We ran r2SCAN on Ba2MnSe2F2 in P-4m2 and found that its bulk over shear modulus is 1.95, its longitudinal sound speed is 4.04 km/s, its transverse sound speed is 2.23 km/s, its mean sound speed is 2.48 km/s, its Debye temperature is 256 K and its minimum lattice thermal conductivity is 0.57 W/(m K).

We ran r2SCAN on Ni8Ga2Si in C2/m (remark: metallic, and in good metals electrons carry most of the heat) and found that its bulk over shear modulus is 3.30, its longitudinal sound speed is 5.75 km/s, its transverse sound speed is 2.67 km/s, its mean sound speed is 3.01 km/s, its Debye temperature is 404 K and its minimum lattice thermal conductivity is 1.3 W/(m K).

We ran r2SCAN+U on Y5Mo2O12 in Pmn21 and found that its bulk over shear modulus is 2.26, its longitudinal sound speed is 6.85 km/s, its transverse sound speed is 3.61 km/s, its mean sound speed is 4.04 km/s, its Debye temperature is 508 K and its minimum lattice thermal conductivity is 1.4 W/(m K).

We ran r2SCAN on Mg2VRh5B2 in P4/mbm (remark: metallic, and in good metals electrons carry most of the heat) and found that its bulk over shear modulus is 2.15, its longitudinal sound speed is 6.36 km/s, its transverse sound speed is 3.41 km/s, its mean sound speed is 3.80 km/s, its Debye temperature is 485 K and its minimum lattice thermal conductivity is 1.3 W/(m K).

We ran r2SCAN on Ba3CaTi2O8 in P-3m1 and found that its bulk over shear modulus is 2.49, its longitudinal sound speed is 5.00 km/s, its transverse sound speed is 2.56 km/s, its mean sound speed is 2.87 km/s, its Debye temperature is 334 K and its minimum lattice thermal conductivity is 0.86 W/(m K).

When Hg3ZrS2Cl6 in P21/c is calculated with r2SCAN+rVV10, the bulk over shear modulus is 2.21, the longitudinal sound speed is 2.83 km/s, the transverse sound speed is 1.50 km/s, the mean sound speed is 1.68 km/s, the Debye temperature is 169 K and the minimum lattice thermal conductivity is 0.37 W/(m K).

When C5H6N2O4 in C2/c is calculated with r2SCAN+rVV10, the bulk over shear modulus is 2.20, the longitudinal sound speed is 3.83 km/s, the transverse sound speed is 2.04 km/s, the mean sound speed is 2.28 km/s, the Debye temperature is 325 K and the minimum lattice thermal conductivity is 1.0 W/(m K).

We ran r2SCAN on Ti6Ni16Ge7 in Fm-3m (remark: metallic, and in good metals electrons carry most of the heat) and found that its bulk over shear modulus is 2.15, its longitudinal sound speed is 6.32 km/s, its transverse sound speed is 3.38 km/s, its mean sound speed is 3.78 km/s, its Debye temperature is 486 K and its minimum lattice thermal conductivity is 1.4 W/(m K).